According to r²SCAN, AgPt2Ge (C2/m, no. 12) has an a-axis length of 8.355 Å, a lattice constant b of 8.044 Å, a c of 5.619 Å, a ρ of 14.74 g/cm3, a mean NN distance of 2.514 Å and an average distance between Ag and its 13 nearest neighbours of 2.907 Å.

At the r²SCAN level, GaAuSc (P31m, no. 157) shows an a-axis length of 7.291 Å and a c of 3.557 Å.

At the r²SCAN level, SrScPt2Ga2 (P-3m1) shows an a-axis length of 4.394 Å, a c of 7.413 Å, a ρ of 8.870 g/cm3, a mean NN distance of 2.741 Å and a shortest interatomic distance of 2.537 Å.

At the r²SCAN level, the point defect Hg(Ag) in a sheet of silver tetrachloroaurate (1 in every 6 substituted) shows an a-axis length of 4.123 Å, a lattice constant b of 13.15 Å, a geometric thickness (center to center of the outermost atoms) of 3.107 Å, a mean dopant-site bond length (CN = 4) of 2.650 Å and a ΔA_atom/A_atom of -0.122 %.

At the r²SCAN level, FeHf4Si (P4/mcc, no. 124) shows an a-axis length of 6.368 Å, a c of 5.487 Å, a ρ of 11.91 g/cm3, a mean NN distance of 2.659 Å and a shortest interatomic distance of 2.642 Å.

At the r²SCAN level, S substituting for C (next to 6 Ti) in Ti3NbC2N2 (R3m) (1 in 8) shows an a-axis length of 3.088 Å, a c of 30.27 Å, a mean dopant-site bond length (CN = 6) of 2.341 Å and a ΔV/V (per-atom volumes) of 2.889 %.

At the HSE06 level, the point defect Ru(Nb) in monoclinic aluminum niobate (1 in every 6 substituted) shows an a-axis length of 12.09 Å, a lattice constant b of 3.763 Å, a c of 6.421 Å, a mean dopant-site bond length (CN = 6) of 1.950 Å and a ΔV/V (per-atom volumes) of -0.637 %.

At the HSE06 level, Pt5Nb4Ge5 (C2, no. 5) shows an a-axis length of 6.011 Å, a lattice constant b of 7.320 Å and a c of 7.320 Å.

At the PBEsol level, CuFr4Br3 (Cmmm, no. 65) shows an a-axis length of 10.36 Å, a lattice constant b of 14.61 Å, a c of 5.163 Å, a ρ of 5.077 g/cm3, a mean NN distance of 3.646 Å and an average distance between Fr and its 6 nearest neighbours of 3.656 Å.

According to r²SCAN, In4AuSb (R-3m, no. 166) has an a-axis length of 4.652 Å, a c of 26.29 Å, a ρ of 7.867 g/cm3, a mean NN distance of 2.888 Å and a shortest interatomic distance of 2.847 Å.

At the rVV10 level, the point defect Li(Cu) in CuAs2Se (P3m1, no. 156) (1 in every 9 substituted) shows an a-axis length of 3.836 Å, a c of 7.038 Å, a mean dopant-site bond length (CN = 4) of 2.468 Å and a ΔV/V (per-atom volumes) of 0.034 %.

According to r²SCAN, Ga substituting for Pt in PtN2 (Pa-3) (1 in 16) has an a-axis length of 4.822 Å, a mean dopant-site bond length (CN = 6) of 2.084 Å and a ΔV/V (per-atom volumes) of 0.123 %.

According to r²SCAN, Al5Ni (I4/mcm, no. 140) has an a-axis length of 6.173 Å and a c of 9.745 Å.

According to r²SCAN, the point defect Ag(Zn) in InZnLa (P63mc, no. 186) (1 in every 8 substituted) has an a-axis length of 4.780 Å, a c of 7.884 Å, a mean dopant-site bond length (CN = 10) of 3.229 Å and a ΔV/V (per-atom volumes) of 0.818 %.

According to r²SCAN, the point defect La(Sr) in SrBaNCl (R3m, no. 160) (1 in every 7 substituted) has an a-axis length of 3.964 Å, a c of 22.08 Å, a mean dopant-site bond length (CN = 3) of 2.418 Å and a ΔV/V (per-atom volumes) of -0.924 %.

According to PBEsol, the point defect Ti(Ta) in M'-type gadolinium tantalate (dopant: Ti, 12.5%) has an a-axis length of 5.130 Å, a lattice constant b of 5.457 Å, a c of 5.334 Å, a mean dopant-site bond length (CN = 6) of 2.014 Å and a ΔV/V (per-atom volumes) of -0.607 %.

At the r²SCAN level, Hg3Zn2Te5 (Cm) shows an a-axis length of 7.833 Å, a lattice constant b of 22.52 Å and a c of 4.500 Å.

According to r²SCAN, the point defect Cu(Ni) in nickel diphosphide (Pnnm, no. 58) (1 in every 8 substituted) has an a-axis length of 4.373 Å, a lattice constant b of 5.474 Å, a c of 3.487 Å, a mean dopant-site bond length (CN = 6) of 2.326 Å and a ΔV/V (per-atom volumes) of 1.417 %.

At the r²SCAN level, Ge substituting for Si (9-fold site) in ZrTaIr2Si2 (P21/m) (1 in 8) shows an a-axis length of 6.487 Å, a lattice constant b of 3.887 Å, a c of 7.339 Å, a mean dopant-site bond length (CN = 9) of 2.650 Å and a ΔV/V (per-atom volumes) of 0.663 %.

At the r²SCAN level, AlTi2C (R-3m, no. 166) shows an a-axis length of 3.055 Å and a c of 20.66 Å.

At the HSE06 level, ordered Cd0.6Zn0.4Se0.2Te0.8 (Imm2, no. 44) shows an a-axis length of 4.445 Å, a lattice constant b of 4.463 Å, a c of 31.66 Å, a ρ of 5.591 g/cm3, a mean NN distance of 2.695 Å and a shortest interatomic distance of 2.557 Å.

At the r²SCAN level, Cr substituting for W in WZn6 (Fm-3m) (1 in 4) shows an a-axis length of 7.591 Å, a mean dopant-site bond length (CN = 12) of 2.687 Å and a ΔV/V (per-atom volumes) of -0.957 %.

According to PBEsol, In5ReLa (P4/mmm, no. 123) has an a-axis length of 4.738 Å, a c of 7.511 Å, a ρ of 8.855 g/cm3, a mean NN distance of 2.928 Å and an average distance between Re and its 8 nearest neighbours of 2.777 Å.

At the r²SCAN level, the point defect Fe(In) (site 6 of 7) in In7P5Sb2 (Cm, no. 8) (1 in every 21 substituted) shows an a-axis length of 7.379 Å, a lattice constant b of 4.262 Å, a c of 24.89 Å, a mean dopant-site bond length (CN = 4) of 2.479 Å and a ΔV/V (per-atom volumes) of -1.766 %.